Simulation summary

When triclinic Al2As3Ga8PSb6 (space group P1) is calculated with PBE+D3 (remark: doubtful: it includes the strain energy of another functional's geometry), the energy of mixing from Ga4AlAs2Sb3 and Ga4AlP2Sb3 in the Cm structure is -1.013 meV/atom.